ZnZrN [P3]
functional: DFT-r2SCAN
formation enthalpy: -1.2 eV atom⁻¹

titanium iron germanide (Ti3Fe4Ge) [Im-3m]
functional: DFT-r2SCAN
formation enthalpy: -0.2 eV atom⁻¹